We ran HSE06 ΔSCF on r²SCAN+rVV10 geometries on a surface O atom (bonded to 3 Hf, and to Hf of the adsorbate; 1.3 Å below the adsorbate-free surface's top heavy atom) beside the adsorbed product of the step Hf(NMe2)3* → Hf(NMe2)2* + NMe2* (earlier: Hf(NMe2)4 dissociates at its bond to NMe2) on clean m-HfO₂(-111) (coverage = 0.76/nm2) (remark: its lab check passed, but had no case like this; the product may have lower forms) and found that its O 1s BE (vs. E_vac of the adsorbate-free surface, one-point calibration to experiment) is 535.14 eV and its EB(O 1s) − EB(substrate O 1s) is -0.34 eV.

When a surface O atom (bonded to 2 H and Al; donating an H bond to O; 0.3 Å below the adsorbate-free surface's top heavy atom) beside intact adsorbed acetic acid on hydroxylated α-Al₂O₃(0001) surface with 5.1 terminal and 5.1 bridging OH groups per nm² (coverage = 0.73/nm2) is calculated with HSE06 ΔSCF on r²SCAN+rVV10 geometries (remark: a bond of the surface opens), the O 1s BE (vs. E_vac of the adsorbate-free surface, one-point calibration to experiment) is 539.61 eV and the EB(O 1s) − EB(substrate O 1s) is 3.12 eV.

When a surface O atom (bonded to H and Zn, and to Ga of the adsorbate; 0.5 Å above the adsorbate-free surface's top heavy atom) beside the adsorbed product of the step O-GaMe2* + H2O → O-GaMe(OH)* + CH4 (earlier: GaMe3 binds at O-H and loses Me as CH4) on hydroxylated wurtzite ZnO(0001) (5.6 bridging OH/nm²) (coverage = 0.92/nm2) is calculated with r²SCAN ΔSCF on r²SCAN+rVV10 geometries (remark: its lab check passed, but had no case like this; the slab has an unscreened polarization field; the slab's own field lowers the top's lines by roughly 0.2 eV against the substrate's; the product may have lower forms), the O 1s BE (vs. E_vac of the adsorbate-free surface, one-point calibration to experiment) is 534.91 eV, the EB(O 1s) − EB(substrate O 1s) is 1.63 eV and the initial-state part of BE(O 1s) − BE(substrate O 1s) is 0.47 eV.

We ran HSE06 ΔSCF on r²SCAN+rVV10 geometries on a surface O atom (bonded to H, and to C of the adsorbate; accepting an H bond from O, donating an H bond to O; 1.3 Å above the adsorbate-free surface's top heavy atom) beside reacted MeCHO (turned into C2H5O2 (with OH from the slab, on Ti)) on hydroxylated anatase TiO₂(001) at a terminal OH coverage of 4.7 nm⁻² (coverage = 0.78/nm2) (remark: the real surface's full reconstruction is left out; other products may be lower) and found that its O 1s BE (vs. E_vac of the adsorbate-free surface, one-point calibration to experiment) is 538.03 eV and its EB(O 1s) − EB(substrate O 1s) is 2.27 eV.

When a surface O atom (bonded to H and 2 La, and to Al of the adsorbate; donating an H bond to O; 0.1 Å above the adsorbate-free surface's top heavy atom) beside the adsorbed product of the step O-AlMe(OiPr)* + H2O → O-Al(OH)(OiPr)* + CH4 (earlier: AlMe2(OiPr) monomer binds at O-H and loses Me as CH4) on hydroxylated hexagonal La₂O₃(0001) surface at a coverage of 10.0 OH nm⁻² (coverage = 0.83/nm2) is calculated with HSE06 ΔSCF on r²SCAN+rVV10 geometries (remark: its lab check passed, but had no case like this; one of several forms of this termination; the surface is metastable, as it has a lower form; the product may have lower forms; a little less sure, as it converged slowly), the O 1s BE (vs. E_vac of the adsorbate-free surface, one-point calibration to experiment) is 535.26 eV.

We ran r²SCAN ΔSCF on r²SCAN+rVV10 geometries on an O atom (in OH; bonded to H, and to C of the surface; donating an H bond to O) of reacted atomic O (turned into OH (with H from the slab, on C)) on low-cristobalite SiO₂(101) covered with OCH₃ at an areal density of 4.9 nm⁻² (coverage = 0.61/nm2) (remark: its lab check passed, but had no case like this; other products may be lower) and found that its O 1s BE (vs. E_vac of the adsorbate-free surface, one-point calibration to experiment) is 537.23 eV, its EB(O 1s) − EB(substrate O 1s) is 0.38 eV, its initial-state part of BE(O 1s) − BE(substrate O 1s) is -0.26 eV and its final-state (screening) contribution to the O 1s binding energy shift from the substrate line is 0.64 eV.

We ran r²SCAN ΔSCF on r²SCAN+rVV10 geometries on a surface O atom (bonded to Zn and Ga, and to Ta of the adsorbate; 0.6 Å below the adsorbate-free surface's top heavy atom) beside the adsorbed product of the step O-H* + Ta(NtBu)(NEt2)3 → O-Ta(NtBu)(NEt2)2* + HNEt2 on amorphous InGaZnO₄ with a surface OH density of 6.9 nm⁻² (coverage = 0.86/nm2) (remark: its lab check passed, but had no case like this; one small patch, and a learned potential made the glass; the surface is metastable, as it has a lower form; the product may have lower forms) and found that its O 1s BE (vs. E_vac of the adsorbate-free surface, one-point calibration to experiment) is 534.53 eV, its EB(O 1s) − EB(substrate O 1s) is -0.01 eV, its initial-state part of BE(O 1s) − BE(substrate O 1s) is -0.26 eV and its final-state (screening) contribution to the O 1s binding energy shift from the substrate line is 0.25 eV.

We ran HSE06 ΔSCF on r²SCAN+rVV10 geometries on an O atom (bonded to C) of intact adsorbed CO on bare In0.5Ga0.5As(110) (coverage 0.69 per nm²) (remark: its lab check passed, but had no case like this; the alloy is an ordered stand-in; less sure, as electrons probably drifted into a level that the hole pulls down) and found that its O 1s BE (vs. E_vac of the adsorbate-free surface, one-point calibration to experiment) is 539.37 eV.

When a surface O atom (bonded to H and 2 Ga; donating an H bond to Cl; 0.9 Å above the adsorbate-free surface's top heavy atom) beside reacted HCl (split into Cl (on Ga) and H (on O)) on bare (010) β-Ga₂O₃ (coverage = 0.73/nm2) is calculated with r²SCAN ΔSCF on r²SCAN+rVV10 geometries (remark: its lab check passed, but had no case like this; the surface is metastable, as it has a lower form; other products may be lower), the O 1s BE (vs. E_vac of the adsorbate-free surface, one-point calibration to experiment) is 538.06 eV, the EB(O 1s) − EB(substrate O 1s) is 1.72 eV, the initial-state part of BE(O 1s) − BE(substrate O 1s) is 1.03 eV and the final-state (screening) contribution to the O 1s binding energy shift from the substrate line is 0.69 eV.